According to GGA-PBE, InGa7P5As3 [Cm] has a conduction-band effective mass of 0.06 m_0.